{"formula": "hydroxylated monoclinic HfO2(-111), with 2.3 terminal OH and 2.3 bridging OH per nm²", "case": "reaction O-H* + AlMe2(OiPr) → O-AlMe(OiPr)* + CH4 (first ligand exchange), A_cell = 1.31 nm²", "xc": "transition-state theory on r2SCAN+rVV10", "remark": "this method missed its lab check on barriers", "log10 of the rate constant of crossing the barrier in s⁻¹ (from the adsorbed state, 100 °C)": 5.7, "log10 of the rate constant of crossing the barrier in s⁻¹ (from the adsorbed state, 200 °C)": 7.2, "log10 of the rate constant of crossing the barrier in s⁻¹ (from the adsorbed state, 300 °C)": 8.3, "log10 of the rate constant of crossing the barrier in s⁻¹ (from the adsorbed state, 400 °C)": 9.0}
{"formula": "gaseous CrO2I2", "case": "name: diiododioxochromium", "xc": "r2SCAN-D4//ωB97X-D3(BJ)", "remark": "not checked against measurements; the double hybrid and the other functionals disagree; probably a little low, as the bonds to iodine come out too short", "vertical electron affinity [eV]": 3.08, "anion vertical detachment energy [eV]": 3.67}
{"formula": "B3 AlSb", "case": "Mo_{Al}", "xc": "HSE06", "remark": "spin-orbit coupling matters here, and is left out; less sure for a partly filled d or f shell", "transition level above valence band (+1/0) [eV]": 0.61, "transition level below conduction band (+1/0) [eV]": 1.15, "transition level above valence band (0/-1) [eV]": 1.10, "transition level below conduction band (0/-1) [eV]": 0.66}
{"formula": "gaseous Nb(O)H3", "case": "name: trihydridooxoniobium", "xc": "binary-encounter-Bethe (BEB) theory on Hartree-Fock orbitals with an ωB97M-V threshold", "remark": "not checked against measurements; Hartree-Fock's electronic state may differ from DFT's", "total electron-impact ionization cross section at 100 eV [Å²]": 6.83, "total electron-impact ionization cross section at 200 eV [Å²]": 5.51, "total electron-impact ionization cross section at 500 eV [Å²]": 3.30, "total electron-impact ionization cross section at 1000 eV [Å²]": 2.02}
{"formula": "a-SiO₂ with 4.1 surface OH sites per nm²", "case": "band of the antisymmetric deformation of CH3 bonded to N (mixed with the umbrella of CH3 bonded to N; 8 modes per cell) at the reacting site after the step O-H* + SiMe2(NMe2)2 → O-SiMe(NMe2)2* + CH4, 1.5 nm² per periodic cell", "xc": "r2SCAN+rVV10", "remark": "such values missed their lab check in r2SCAN+rVV10; one small patch, and a learned potential made the glass; the product may have lower forms", "harmonic wavenumber (intensity-weighted mean) [cm-1]": 1490, "harmonic wavenumber with D in place of H [cm-1]": 1070}
{"formula": "an isolated pair of neutral Na and Mn atoms", "case": "lowest electronic state found, spin-unrestricted", "xc": "scalar-relativistic r2SCAN", "expectation value of S² (0.15 Å apart)": 2.02, "expectation value of S² (0.2 Å apart)": 2.01, "expectation value of S² (0.25 Å apart)": 2.01, "expectation value of S² (0.3 Å apart)": 2.01, "expectation value of S² (0.35 Å apart)": 2.04, "expectation value of S² (0.4 Å apart)": 2.05}
{"formula": "ScPd₂Ga", "sg": "Fm3̄m", "case": "DFT-r2SCAN optimised crystal structure", "xc": "r2SCAN + spin-orbit coupling + Boltzmann transport with a constant relaxation time", "remark": "the same calculation in r2SCAN missed its lab check on Hall coefficients for a constant mean free path; the lattice has imaginary phonons at 295 K in one or more functionals", "ordinary weak-field Hall coefficient at 295 K (negative if electron-like) [×10⁻¹⁰ m³/C]": 0.393}
{"formula": "POCl₃ adsorbate on the clean (111) surface of copper", "case": "coverage 1.14 per nm², reacted: split into POCl2 (on Cu) and Cl (on Cu), 1 P-Cl bond opened", "xc": "rev-vdW-DF2", "remark": "the same calculation in r2SCAN+rVV10 missed its lab check; other products may be lower", "reactive adsorption energy from the gas (negative if exothermic) [eV]": -2.15}
{"formula": "amorphous In-Zn oxide (In:Zn = 1:1)", "case": "O atom (bonded to 2 In and 2 Zn; 2.95 Å from the defect) at an O vacancy holding one H (charge +1; as H on metal; the missing O was bonded to 2 In and 1 Zn; nearest metals Zn at 1.9 Å, In at 1.9 Å, In at 2.1 Å, Zn at 3.4 Å and Zn at 3.5 Å)", "xc": "HSE06 on r2SCAN geometries", "remark": "such values missed their lab check; a learned potential made the glass", "quadrupole coupling C_Q of ¹⁷O [MHz]": 1.59}
{"formula": "the gas-phase reaction InCl3 + H2S → InCl2(SH) + HCl", "xc": "transition-state theory on PBE0-D3(BJ)", "remark": "not checked against measurements; the saddle lies below the separated products; the barrier from the reactants' complex may be much higher", "log10 of the rate per molecule in s⁻¹ under 100 Pa of the co-reactant (200 °C)": 4.1, "log10 of the rate per molecule in s⁻¹ under 100 Pa of the co-reactant (300 °C)": 3.9, "log10 of the rate per molecule in s⁻¹ under 100 Pa of the co-reactant (400 °C)": 3.7}
{"formula": "LiBaGe₂", "sg": "Pnma", "case": "r²SCAN meta-GGA geometry, axes labelled c, a, b from longest to shortest", "xc": "PBEsol + Boltzmann transport with a constant mean free path", "remark": "not checked against measurements", "transverse orbital magnetoresistance Δρ/ρ (averaged over three axes, with field times mean free path at 100 T nm) [%]": 0.88, "transverse orbital magnetoresistance Δρ/ρ (averaged over three axes, with field times mean free path at 1000 T nm) [%]": 38, "longitudinal orbital magnetoresistance Δρ/ρ (averaged over three axes, with field times mean free path at 100 T nm) [%]": 0.40, "longitudinal orbital magnetoresistance Δρ/ρ (averaged over three axes, with field times mean free path at 1000 T nm) [%]": 14}
{"formula": "amorphous oxide with a metal composition of In:Ga:Zn = 3:1:1", "case": "In atom (bonded to 6 O; 3.74 Å from the defect) at an O vacancy holding two H (charge 0; as two H on metals; the missing O was bonded to 2 In and 2 Zn; nearest metals Zn at 1.9 Å, In at 2.2 Å, Zn at 2.5 Å, In at 2.5 Å and Zn at 3.0 Å)", "xc": "LAK on r2SCAN geometries", "remark": "such values missed their lab check, which had only other elements; a learned potential made the glass", "quadrupole coupling C_Q of ¹¹⁵In [MHz]": 181}
{"formula": "gas-phase ion-pair formation e⁻ + SiCl2(OtBu) → SiCl2⁻ + OtBu⁺ (rearranged) + e⁻", "xc": "ωB97M-V//ωB97X-D3(BJ)", "remark": "not checked against measurements", "thermochemical threshold energy at 0 K [eV]": 7.71}
{"formula": "a-Si₃N₄ with 4.3 NH₂/nm² and 4.3 NH/nm²", "case": "reaction [C2H3O2]* + Ru(acac)3 → acac* + [C2H3O2]Ru(acac)2 (Ru(acac)3 = tris(acetylacetonato)ruthenium) at a full inhibitor layer of acetic acid (bound by AcOH + NH2* → C2H3O2* + NH3; 4.3 per nm²), less one molecule per cell,, in-plane cell area 1.16 nm²", "xc": "r2SCAN+rVV10", "remark": "one patch of a glass that a learned potential made; the slab has a lower form", "reacting Ru-O distance at the transition state (shortest of 3) [Å]": 2.05, "reacting Ru-O distance at the transition state (longest of 3) [Å]": 3.17, "reacting O-Si distance at the transition state (shorter of two) [Å]": 1.84, "reacting O-Si distance at the transition state (longer of two) [Å]": 2.27}
{"formula": "the gas-phase dissociation PhCHO → C7H5O (SMILES O=[C]c1ccccc1) + H", "case": "parent molecule: benzaldehyde", "xc": "B2GP-PLYP-D3(BJ)//ωB97X-D3(BJ)", "remark": "not checked against measurements", "bond dissociation energy at 0 K [eV]": 3.76}
{"formula": "the gas-phase dissociative ionization e⁻ + In(SiH3) → In⁺ + SiH3 + 2 e⁻", "xc": "B2GP-PLYP-D3(BJ)//ωB97X-D3(BJ)", "remark": "not checked against measurements", "thermochemical threshold energy at 0 K [eV]": 7.80}